{"compound": "otherwise H-covered Si(001)-2×1, with its top layer of Ge", "system": "band of the symmetric Ge-B stretch of BH2 bonded to two Ge (one mode per cell) at the reacting site after the step B2H6(g) → BH3* + BH3(g) (at the two atoms of one dimer (bare Ge and bare Ge)), 2.4 nm² per periodic cell", "method": "rev-vdW-DF2", "remark": "the product may have lower forms", "harmonic vibrational frequency [cm⁻¹]": 425}
{"compound": "α-cristobalite SiO2(101) with a single-silanol density of 4.9 nm⁻²", "system": "band of the Hf-N stretch of NH2 bonded to Hf and N (mixed with the skeletal bend at NH bonded to Hf and N; one mode per cell) at the reacting site after the step O-HfCl3* + N2H4 → O-HfCl2(NHNH2)* + HCl (earlier: HfCl4 binds at O-H and loses Cl as HCl), 1.6 nm² per periodic cell", "method": "rev-vdW-DF2", "remark": "such values missed their lab check in r2SCAN+rVV10; the product may have lower forms; less sure, as it couples to atoms that were held", "harmonic vibrational frequency [cm⁻¹]": 347}